Task: estimate the rev-vdW-DF2//r2SCAN+rVV10 result for EtSH adsorbed on bare amorphous HfO2 (adsorbed without dissociation, 0.84/nm²) (remark: not checked against measurements; one small patch, and a learned potential made the glass; at best metastable, as a reacted form is lower in r2SCAN+rVV10).
Answer: adsorbate binding energy Eb (more negative = stronger binding) -1.35 eV

Q: What does r2SCAN give for the Mn-H pair (Mn on Ir's site and interstitial H) in Ir (Fm-3m) (108-site supercell, 3.28 Å apart, sharing 3 host neighbours, H beside 6 Ir) (remark: not checked against measurements)?
A: The E_bind (> 0 attractive, < 0 repulsive) is 0.050 eV.

Q: What does HSE06 give for a Hf–N defect pair (Hf_Si–N_O) in quartz (SiO2) (P3221) (charge +2, spin 1/2, about C1 symmetry, nucleus: Hf with 5 O at 1.87 to 2.47 Å and 1 N at 2.15 Å, part of the defect, 2.15 Å from the atom with the most spin)?
A: The net spin within the atom's Voronoi cell is 0.005 electrons, the s-projected spin magnetization within the atom's PAW sphere is -0.001 electrons and the atomic d spin population ρd (PAW sphere) is 0.001 electrons.

Task: estimate the r2SCAN result for an O atom (bonded to 2 Ga and 1 Zn; 3.22 Å from the defect) at an O vacancy holding one H (charge -1; as H on metal; the missing O was bonded to 1 In and 2 Ga; nearest metals Ga at 1.9 Å, Ga at 1.9 Å, Zn at 3.0 Å, Ga at 3.1 Å and Ga at 3.2 Å) in amorphous In-Ga-Zn-O (In:Ga:Zn = 1:2:1) (remark: such values missed their lab check; a learned potential made the glass; it may ionize in a larger cell; metals trap two of the electrons, and in HSE06 such forms are almost never as stable as charge +1; includes a lasting rearrangement of the glass).
Answer: C_Q(¹⁷O) -5.01 MHz and EFG asymmetry parameter η 0.84

Task: estimate the r2SCAN result for ordered P-for-Cu substitution (1 per 16 Cu sites) in Cu (Fm-3m) (Cu15P, no net charge, symmetry Im-3m, stretched along [110], other stresses zero).
Answer: true stress at 10% tensile strain 4.00 GPa

Task: estimate the harmonic transition-state theory on rev-vdW-DF2 result for the reaction Ru(Me-amd)2(CO)2* → Ru(Me-amd)2(CO)* + CO* on Ru(10-15) precovered with 5.9 CO per nm² (1.69 nm² cell, Me-amd: N,N'-dimethylacetamidinate) (remark: this method missed its lab check on clean surfaces' barriers; the saddle has no imaginary mode on a rigid slab; may be too fast, as any rise to the separated fragments isn't counted).
Answer: decadic logarithm of the forward rate coefficient in s⁻¹ at 200 °C 7.3, decadic logarithm of the forward rate coefficient in s⁻¹ at 300 °C 8.2 and decadic logarithm of the forward rate coefficient in s⁻¹ at 400 °C 8.9

Q: What does r2SCAN give for RuO2 (P42/mnm) (rutile-type, [001] uniaxial tension, all other stress components relaxed) (remark: past the first instability in r2SCAN)?
A: The deformation energy ΔE at 25% strain in tension is 611.5 meV per atom.

Task: estimate the RPBE on r2SCAN geometries result for Be migration by the vacancy mechanism in Ta (Im-3m) (on Ta's site, paired with a vacancy of Ta) (remark: the same calculation in r2SCAN missed its lab check on differences between solutes).
Answer: activation energy of diffusion with equilibrium vacancies 3.35 eV and activation energy of diffusion at a fixed vacancy concentration 0.40 eV

Task: estimate the r2SCAN result for a Zn atom (bonded to 4 O; 3.45 Å from the defect) at an O vacancy holding two H (charge +2; as one H on metal and a hydroxyl; the missing O was bonded to 1 Ga and 3 Zn; nearest metals Zn at 1.9 Å, Zn at 2.0 Å, Zn at 2.3 Å, Ga at 3.1 Å and Zn at 3.4 Å) in amorphous In-Ga-Zn-O (In:Ga:Zn = 2:1:3) (remark: not checked against measurements; a learned potential made the glass; without the cell's charged background, about 0.2 eV higher per unit of positive charge; with the core hole its sign may differ).
Answer: initial-state chemical shift of the Zn 1s binding energy from its mean in the defect-free film 0.15 eV and Zn 1s binding energy shift without final-state effects, relative to the same atom in the absence of the defect -0.10 eV

Task: estimate the HSE06 result for an interstitial Pd atom in cubic SrTiO3 (Pm-3m) (chemical potentials referenced to the elemental phases) (remark: a lower state may be missing; a hybrid suits this metal reservoir poorly; not checked against measurements).
Answer: midgap formation energy 2.58 eV, ground-state defect charge for EF − EV = Eg/2 2 e, E_f(q = +2, EF = E_VBM) -0.75 eV, E_f(q = +1, EF = E_VBM) 2.01 eV and E_f(q = 0, EF = E_VBM) 5.14 eV

Q: What does PBE0-D3(BJ) on r2SCAN+rVV10 geometries give for the reaction Hf-O + H2S → Hf-SH + H-O of one molecule with one Hf-O bond in HfSiO4 glass (for one 1.97 Å Hf–O bond selected for low product energy, attacked Hf coordinated by 6 O, leaving O by 2 Hf, Hf–O–Hf angle 107°) (remark: barely checked against measurements; a learned potential made the glass; other bonds change too; probably about 0.2 eV too low, to judge by coupled cluster on molecules; the search is unsure in glasses with a metal; includes the molecule's move from another atom, where it may react more easily; the attacked bond doesn't fully break)?
A: The E_act with respect to the molecule's most favorable state next to the bond is 0.92 eV.

Q: What does RPBE//rev-vdW-DF2 give for cyclo[CH(SiI3)CHCHCHCH](ads) → cyclo[CH(SiI2)CHCHCHCH](ads) + I(ads) over Si-terminated Mo5Si3 (110) (remark: not checked against measurements)?
A: The reaction energy relative to isolated adsorbed species, without coadsorbate interactions is -1.37 eV.

Task: estimate the HSE06 result for a N–H defect pair (N_P–H_i) in InP (charge 0, spin 1/2, about C3v symmetry, nucleus: N with 1 H at 1.03 Å and 3 In at 2.23 Å, part of the defect, 3.35 Å from the atom with the most spin).
Answer: principal component of A(¹⁴N) with the smallest absolute value 51.7 MHz, ¹⁴N principal hyperfine coupling constant (middle by magnitude) 51.7 MHz, largest-magnitude principal component of the nitrogen-14 hyperfine interaction 61.7 MHz and core-polarization contribution to the ¹⁴N isotropic hyperfine coupling constant -1.85 MHz

Task: estimate the r2SCAN result for a Hf–P defect pair (Hf_Ge–P_Ge) in α-quartz GeO2 (charge +1, C1 symmetry, local vibrational mode: the 7th highest of 9, mostly of atoms other than the defect's P, in a phonon gap) (remark: its lab check passed, but had no case like this).
Answer: harmonic frequency 413 1/cm

Task: estimate the HSE06 result for a substitutional Pt impurity at the Al site in zinc-blende AlP (F-43m) (remark: spin-orbit coupling matters here, and is left out; less sure for a partly filled d or f shell).
Answer: charge-state transition level (+1/0) referenced to the VBM 0.75 eV, donor ionization energy (+1/0) 1.53 eV, acceptor ionization energy (0/-1) 1.20 eV and charge-state transition level (0/-1) under the CBM 1.08 eV

Task: estimate the RPBE//rev-vdW-DF2 result for SiH3* on NiSi2(111) (Si-terminated) with 7.8 Cl per nm² pre-adsorbed (periodic surface cell of 1.15 square nanometres) (remark: the same calculation in rev-vdW-DF2 missed its lab check on clean surfaces; the surface itself rearranges; the layer rearranges into a higher form than its reference, and a lower one may exist).
Answer: formation energy relative to SiH4(g) and H2(g) 1.76 eV and coverage-induced change in adsorption energy from the clean surface (positive if weaker) 2.05 eV